Computed values

r2SCAN meta-GGA gives AgCd2GaS2Se2 (Cm) a calculated largest E_g near the Fermi energy of 0.414 eV and a calculated E_LUMO − E_HOMO of 0.414 eV.

PET-OMAD-S (machine-learned potential) predicts that a monoclinic Hf2Te3(010) slab (P2_1/m) (9.7 Å thick layer) has a surface energy of 0.8 J m⁻².

HSE06 hybrid DFT gives a neutral Li-on-Cu antisite (LiCu) in orthorhombic Cu2LiKCl4 (I222) (32 atoms/cell) a maximum host-atom displacement Δr_max of 0.113 Å.

r2SCAN meta-GGA gives a C40 TaGe2(0001) slab (9.0 Å thick layer) a density of states within about 0.2 eV of the Fermi energy of 0.708 states/eV per atom.